Calculated properties

According to LDA, the Al₂CO (110) surface (space group I4̄2d) (9.4 Å film) (remark: doubtful: it includes the strain energy of another functional's geometry) has a surface energy γ of 2.25 J/m^2.